According to r2SCAN+rVV10, CoCp(CO)2 adsorbed on bare α-quartz SiO2(0001), closed by siloxane bridges (not dissociated, surface concentration 0.70E14 cm-2) has an adsorption-induced deformation energy of the surface of 0.01 eV, a distortion energy of the adsorbate, E_dist,ads of 0.00 eV, an interaction term of the adsorption energy, with adsorbate and surface in their deformed geometries of -0.52 eV and a non-local dispersion part of the adsorption energy of -0.35 eV.